Computed values

[r2SCAN meta-GGA] Zr6CrSb2 (space group P-62m): volume dependence of the magnetic moment, ∂ln m/∂ln V = 2.16, B = 104 GPa
[r2SCAN meta-GGA] FePd5 (space group Cmmm): volume dependence of the magnetic moment, ∂ln m/∂ln V = 0.08, B = 185 GPa
[r2SCAN meta-GGA] MgCoRuSn (space group F-43m): volume dependence of the magnetic moment, ∂ln m/∂ln V = 2.24, B = 135 GPa
[r2SCAN meta-GGA] Ti₃TaCo₂ (space group P4/mmm): volume dependence of the magnetic moment, ∂ln m/∂ln V = 1.83, B = 159 GPa
[r2SCAN meta-GGA] EuAl₂Si₂ (space group P3̄m1): volume dependence of the magnetic moment, ∂ln m/∂ln V = 0.02, B = 64.5 GPa
[r2SCAN meta-GGA] NH₄GdP₄O₁₂ (space group C2/c): volume dependence of the magnetic moment, ∂ln m/∂ln V = 0.00, B = 37.0 GPa
[r2SCAN meta-GGA] CrCoRu (space group P2₁/m): volume dependence of the magnetic moment, ∂ln m/∂ln V = 2.59, B = 166 GPa
[r2SCAN meta-GGA] Ta₅Cr₄Fe (space group P4/mmm): volume dependence of the magnetic moment, ∂ln m/∂ln V = 3.66, B = 211 GPa
[r2SCAN meta-GGA] Cr₃N₂ (space group C2/m): volume dependence of the magnetic moment, ∂ln m/∂ln V = 2.57, B = 140 GPa
[r2SCAN meta-GGA] TbFe₂Al₁₀ (space group Cmcm) (remark: 4f moments left out): volume dependence of the magnetic moment, ∂ln m/∂ln V = 13.1, B = 103 GPa
[r2SCAN meta-GGA] NbCrGaC (space group P6̄m2): volume dependence of the magnetic moment, ∂ln m/∂ln V = 1.35, B = 169 GPa
[r2SCAN meta-GGA] Mg₂Mn₃AlS₈ (space group C2/m): volume dependence of the magnetic moment, ∂ln m/∂ln V = 0.39, B = 76.5 GPa
[r2SCAN meta-GGA] Ba₃MgIr₂O₉ (space group P3̄m1): volume dependence of the magnetic moment, ∂ln m/∂ln V = 0.18, B = 149 GPa
[r2SCAN+rVV10] La₄P₂Te (space group R3̄m): volume dependence of the magnetic moment, ∂ln m/∂ln V = 0.29, B = 53.1 GPa
[r2SCAN meta-GGA] BaCa₃Ni (space group Pm3̄m): volume dependence of the magnetic moment, ∂ln m/∂ln V = 0.59, B = 22.5 GPa
[r2SCAN meta-GGA] GaCr₄S₈ (space group F4̄3m): volume dependence of the magnetic moment, ∂ln m/∂ln V = 0.49, B = 71.1 GPa
[r2SCAN meta-GGA] CrFe₅Al₆ (space group Cmmm): volume dependence of the magnetic moment, ∂ln m/∂ln V = 1.32, B = 121 GPa
[r2SCAN meta-GGA] MnCo3 (space group Immm): volume dependence of the magnetic moment, ∂ln m/∂ln V = 0.43, B = 180 GPa
[r2SCAN meta-GGA] NiPd₃ (space group I4/mmm): volume dependence of the magnetic moment, ∂ln m/∂ln V = 0.27, B = 186 GPa
[r2SCAN meta-GGA] NbVPd6 (space group P4/mmm): volume dependence of the magnetic moment, ∂ln m/∂ln V = 0.63, B = 191 GPa
[r2SCAN+U+rVV10] CuMn3O8 (space group R-3m): volume dependence of the magnetic moment, ∂ln m/∂ln V = 0.11, B = 46.8 GPa
[r2SCAN meta-GGA] YScSi (space group I4/mmm): volume dependence of the magnetic moment, ∂ln m/∂ln V = 0.16, B = 77.0 GPa
[r2SCAN meta-GGA] MnCoRhSi (space group F4̄3m): volume dependence of the magnetic moment, ∂ln m/∂ln V = 0.30, B = 222 GPa
[r2SCAN meta-GGA] Ni3Pt (space group Cmmm): volume dependence of the magnetic moment, ∂ln m/∂ln V = 0.59, B = 225 GPa
[r2SCAN meta-GGA] YMnAl₂ (space group Cmcm): volume dependence of the magnetic moment, ∂ln m/∂ln V = 0.66, B = 78.4 GPa
[r2SCAN+U] Sr₂CaMnO₆ (space group Pm): volume dependence of the magnetic moment, ∂ln m/∂ln V = 0.61, B = 104 GPa
[r2SCAN+U] CoTi(SO₄)₃ (space group Cc): volume dependence of the magnetic moment, ∂ln m/∂ln V = -0.02, B = 57.6 GPa
[r2SCAN meta-GGA] Sc4MgFe (space group F-43m): volume dependence of the magnetic moment, ∂ln m/∂ln V = 1.41, B = 56.6 GPa
[r2SCAN meta-GGA] Co5Pt (space group Cmmm): volume dependence of the magnetic moment, ∂ln m/∂ln V = 0.32, B = 210 GPa
[r2SCAN meta-GGA] Y₂CuSi₂ (space group C2/m): volume dependence of the magnetic moment, ∂ln m/∂ln V = 0.19, B = 97.1 GPa
[r2SCAN meta-GGA] Ba3Sr4Ca2 (space group C2/m): volume dependence of the magnetic moment, ∂ln m/∂ln V = -0.10, B = 11.3 GPa
[r2SCAN meta-GGA] Ti4CSb2 (space group I4/mmm): volume dependence of the magnetic moment, ∂ln m/∂ln V = 3.30, B = 102 GPa